DFT results

beta-trisilicon tetranitride (P6_3/m, no. 176), Li_i center, q = +1
functional: r²SCAN + T-matrix
remark: not checked against measurements; the defect's scattering is probably a little low; a charged defect's resonance can depend on the cell's size; this method makes the pure crystal's conductivity far too high; rough, as an atom is too loosely held to be harmonic
ν_res, lowest resonant scattering frequency of phonons, sharp or broad, from phase shifts: 3.2 THz

zinc-blende aluminium arsenide, Zr_Al center, q = +1
functional: PBEsol (partly with r²SCAN force constants) + T-matrix
remark: not checked against measurements; the defect's scattering is probably a little low; a charged defect's resonance can depend on the cell's size
ν_res, lowest resonant scattering frequency of phonons, sharp or broad, from phase shifts: 1.8 THz